Computed values

One impact of a neutral 25 eV O atom on clean TiN(100) (incident along the normal, aimed at a point 0.1 Å from the highest Ti atom, on a line that passes 0.10 Å from Ti 0.2 Å below the top and 0.10 Å from N 2.2 Å below the top, slab at 0 K) was studied in r2SCAN molecular dynamics (remark: not checked against measurements; the pseudopotentials make the closest collision's repulsion too high; one trajectory, not a mean), where its final kinetic energy of the scattered O atom equals 10.31 eV, its fraction of incident energy retained by the reflected O equals 41.2 %, its exit angle of the scattered O from the surface normal equals 15 ° and its lab-frame scattering angle of reflected O w.r.t. its incident direction equals 165 °.

Within ωB97M-V/SMD//B3LYP-D4, the aqueous cleavage of the Si-C bond of Si(OSiH3)2(OH)-CH3 (a cluster model of a low-k organosilicate) by water (3 further explicit waters, in pure water, an alternative to the lowest path found, dissociative path) (remark: this method missed its lab check; rough, as a constrained structure stands in for a saddle) is found to have a maximum Gibbs energy rise from the reactants or any minimum to a later transition state at 25 °C of 212.7 kJ/mol.